Simulation summary

crystal  space group  case  method  change of the net moment by a vacancy [μB]
Na4CuTeO6  C2/c  neutral O vacancy  DFT-r2SCAN  0.00